Simulation summary

Compound & Symmetry & Theory & Distance to the next valence band [eV] \\
\hline
NaScSeS & R3m & DFT-r2SCAN & 0.00 \\
Li3YI6 & C2 & r2SCAN+rVV10 & 0.00 \\
K2CaCu2Cl6 & C2/m & r2SCAN+rVV10 & 0.02 \\
calcium thiocyanate (Ca(SCN)$_2$) & C2/c, monoclinic & DFT-r2SCAN & 0.14 \\
zinc germanium nitride (ZnGeN$_2$) & P2$_1$/c, monoclinic & DFT-r2SCAN & 0.00 \\
Li$_4$SrSb$_2$ & R$\bar{3}$m, rhombohedral & DFT-r2SCAN & 0.00 \\
zinc gallium telluride (ZnGa$_2$Te$_4$) & I$\bar{4}$2m, tetragonal & r2SCAN+rVV10 & 0.00 \\
BeSeO$_3$·H$_2$O & P2$_1$2$_1$2$_1$, orthorhombic & DFT-r2SCAN & 0.00 \\
AgPbBrCl$_2$ & P2$_1$/m, monoclinic & r2SCAN+rVV10 & 0.02 \\
B$_8$O & C2/m, monoclinic & DFT-r2SCAN & 0.00 \\
C$_{12}$H$_8$Cl$_3$NO$_2$S & P$\bar{1}$, triclinic & r2SCAN+rVV10 & 0.00 \\
CsInP & C2/m, monoclinic & r2SCAN+rVV10 & 0.64 \\